Simulation summary

TiMo3 (space group Cmcm) by DFT-PBEsol → dimensionless electron–phonon coupling λel-ph 0.314, electron mean free path at room temperature 10.72 nm